Computed values

When SnGeO<sub>4</sub> [Cmmm] (-2.4% equibiaxial strain in (100)) is calculated with r²SCAN, the longest Ge bond length in the first coordination shell is 1.897 Å and the out-of-plane strain normal to (100) is 1.130 %. We ran LAK on hexagonal WO3 [P6/mmm] (+2% biaxial strain in the (11-20) plane, other dimensions held) (remark: doubtful) and found that its direction-averaged hole mass m<sub>h</sub> (harmonic mean) is 1.895 m₀. When Zn<sub>2</sub>HgN<sub>6</sub>F<sub>6</sub> [C2/m] is calculated with rVV10, the calculated band-gap energy is 3.0 eV. When Hf2ReRh [P4/mmm] is calculated with r²SCAN-L, the mean atomic volume is 17 Å^3/atom. When YNbNi2Sn2 [R3m] is calculated with LDA, the calculated E<sub>g</sub> (direct) is 0.814 eV. When MgCd<sub>2</sub>Zn<sub>4</sub>Te<sub>7</sub> [R3m] (at 1 gigapascals) is calculated with r²SCAN, the average electron effective mass is 0.12 m₀. When MnPd<sub>8</sub> [I4/mmm] is calculated with PBEsol+SOC, the magnetic moment per atom is 0.6 μ_B/atom. We ran GGA-PBEsol on CaFe<sub>3</sub>O<sub>4</sub> [Pm-3m] (magnetic moments in a 120° arrangement) and found that its magnetic moment per atom is 0.0 μ_B/atom.